First-principles data

LAK on r2SCAN geometries gives an O atom (neighbours Ga at 1.85 Å (which has 4 O), Ga at 1.85 Å (3 O), In at 2.14 Å (5 O); 2.66 Å from the defect) at an O vacancy (charge +1; the missing O was bonded to 1 In, 1 Ga and 1 Zn; nearest metals Zn at 1.9 Å, Ga at 2.0 Å, In at 2.6 Å, Ga at 2.6 Å and In at 2.9 Å) in am-InGaZnO4 (remark: a learned potential made the glass; it may ionize in a larger cell; this form is never the stable one in HSE06) a s contribution to the local spin moment in the PAW sphere of 0.006 electrons and a p spin population ρ_p inside the atom's PAW sphere of 0.052 electrons.